First-principles data

O-modified Al(110) (8.9 O nm⁻² added to the bare surface), recoil ejection of O from the surface, topmost O, bonded to 2 Al atoms of the slab, initial velocity along the outward normal, 0.90 nm² supercell, T = 0 K | r²SCAN | mean O–Al anchoring bond length, pre-kick: 1.69 Å | q(O) of the kicked atom (Bader partitioning, before recoil): -1.65 e | average QTAIM charge of the Al atoms directly bonded to it before the impulse: 2.36 e